First-principles data

Within ωB97M-V//r²SCAN+rVV10, the reaction [CHO2]* + Hf(NMe2)4 → NMe2* + [CHO2]Hf(NMe2)3 (Hf(NMe2)4 = tetrakis(dimethylamido)hafnium) at a full inhibitor layer of HCOOH (bound by HCOOH + OH* → CHO2* + H2O; 4.1 per nm²) on amorphous SiO2 surface bearing 4.1 OH groups per nm² (in-plane cell area 1.45 nm²) (remark: not checked against measurements; an unconfirmed saddle; one patch of a glass that a learned potential made; the slab has a lower form) is found to have a ΔE‡ relative to the separated reactants of 0.10 eV and an activation energy Ea referenced to the adsorbed state of 1.09 eV.